Calculated properties

Within HSE06, Pb5CdS6 in C2/m is found to have a calculated smallest direct gap of 1.417 eV.

Within r2SCAN+D3(BJ), Cd4ZnS4Te in R3m (remark: doubtful: the gap is so narrow that the bands may be crossed or inverted) is found to have a calculated smallest direct gap of 0.132 eV.

Within rVV10, Pb2CdSSe2 in Imm2 is found to have a calculated smallest direct gap of 0.996 eV.

Sc2Ge2Se5 in Cm was studied in HISS, where its calculated smallest direct gap equals 1.987 eV and its hole mass (harmonic mean over directions) equals 0.274 m_e.

BiSbSe3 in Pmn21 was studied in HSE06+D3(BJ), where its calculated smallest direct gap equals 1.389 eV and its hole mass (harmonic mean over directions) equals 0.793 m_e.

A (100) slab of Ga2BN3 in Imm2 (5.9 Å slab) was studied in HSE06, where its calculated smallest direct gap equals 3.491 eV.

A (100) slab of K2MgGeS4 in C2 (3.5 Å slab) was studied in HSE06, where its calculated smallest direct gap equals 3.206 eV.

Within HSE06, a (100) slab of AcOBr (actinium oxybromide) in P4/nmm (8.5 Å slab) is found to have a calculated smallest direct gap of 4.958 eV.

YScInN3 in P4/nmm was studied in r2SCAN, where its calculated smallest direct gap equals 0.892 eV.

Within HSE06, NaAlPo2 in I4/mcm is found to have a calculated smallest direct gap of 1.405 eV and a hole mass (harmonic mean over directions) of 0.183 m_e.

Within HISS+SOC, the (100) surface of K2NaSbO4 in I-4 (6.1 Å film) is found to have a calculated smallest direct gap of 5.388 eV.

Ga4TeSeS2 in Pm was studied in HSE06+D3, where its calculated smallest direct gap equals 1.905 eV.

Within HSE06, Ba2SH2 in P-3m1 is found to have a calculated smallest direct gap of 3.492 eV.

Within HISS+SOC, LiLuTe2 in R-3m is found to have a calculated smallest direct gap of 3.130 eV.

Within r2SCAN, a (010) slab of SrMgSn in Pnma (7.3 Å slab) (remark: doubtful: the gap is so narrow that the bands may be crossed or inverted) is found to have a calculated smallest direct gap of 0.344 eV.

Within r2SCAN+rVV10, Ag2SiSe3 in P21/c is found to have a calculated smallest direct gap of 1.224 eV.

Within SOGGA, the (100) surface of MgGaNO in Pca21 (11.2 Å film) is found to have a calculated smallest direct gap of 1.724 eV.

The (11-20) surface of InGa2AlP4 in P3m1 (9.8 Å film) was studied in HSE06, where its calculated smallest direct gap equals 2.428 eV.

A (110) slab of Mg2HfO4 in C2/m (12.6 Å slab) was studied in HSE06, where its calculated smallest direct gap equals 4.686 eV.

The (110) surface of LiTlZnSe2 in C2/m (11.6 Å film) was studied in HSE06, where its calculated smallest direct gap equals 2.478 eV.

Within HSE06, a (110) slab of Pb6S5Te in P2/m (7.3 Å slab) is found to have a calculated smallest direct gap of 1.693 eV.

Within HSE06, a (001) slab of Ca2NH (calcium nitride hydride) in Fd-3m (12.5 Å slab) is found to have a calculated smallest direct gap of 2.325 eV.

A (11-20) slab of Sr3Bi2 (tristrontium dibismuthide) in P-3m1 (5.6 Å slab) was studied in HSEsol, where its calculated smallest direct gap equals 0.827 eV.

Within HISS, the (001) surface of K2Pd3Te4 in Fmmm (13.5 Å film) is found to have a calculated smallest direct gap of 1.344 eV.